compound	space group	system	theory	remark	result
alpha-Al2O3	R-3c	interstitial O, charge +2, spin 1, about C1 symmetry, nucleus: O with 4 Al at 1.87 to 2.03 Å, 2.29 Å from the atom with the most spin	r²SCAN on HSE06 geometries	a lower, rearranged state exists; the ground state is unsure; in a test radical the isotropic part was over 25% off the all-electron value	isotropic ¹⁷O HFCC -8.14 MHz; anisotropic ¹⁷O hyperfine coupling constant b (A∥ = a + 2b) -8.13 MHz
α-quartz silicon(IV) oxide	P3221, #154	Nb(Si), charge -1, spin 1, about C2 symmetry, nucleus: O with 2 Si at 1.61 to 1.62 Å, 3.53 Å from the atom with the most spin, mean of 2 alike	r²SCAN on HSE06 geometries	in a test radical the isotropic part was over 25% off the all-electron value	isotropic ¹⁷O HFCC -0.93 MHz; anisotropic ¹⁷O hyperfine coupling constant b (A∥ = a + 2b) -0.23 MHz
o-hafnium(IV) oxide	Pca21, #29	Si(Hf), charge +1, spin 1/2, about C1 symmetry, nucleus: O with 1 Si at 1.87 Å and 2 Hf at 2.10 to 2.23 Å, 2.23 Å from the atom with the most spin	HSE	the electron may be partly the host's own	isotropic ¹⁷O HFCC -49.4 MHz; anisotropic ¹⁷O hyperfine coupling constant b (A∥ = a + 2b) -40.9 MHz; eQV_zz/h at the ¹⁷O nucleus -3.20 MHz; EFG asymmetry parameter η 0.58; Voronoi spin population of the atom 0.241 electrons; s-projected spin magnetization within the atom's PAW sphere 0.008 electrons
sinoite (disilicon dinitride oxide)	-	V(N), charge 0, spin 1/2, about C1 symmetry, nucleus: O with 2 Si at 1.63 to 1.64 Å, 3.88 Å from the atom with the most spin	DD-PBE0 on HSE06 geometries	a lower, rearranged state exists; the state is in doubt	isotropic ¹⁷O HFCC -27.7 MHz; anisotropic ¹⁷O hyperfine coupling constant b (A∥ = a + 2b) -2.25 MHz; eQV_zz/h at the ¹⁷O nucleus -5.64 MHz; Voronoi spin population of the atom 0.015 electrons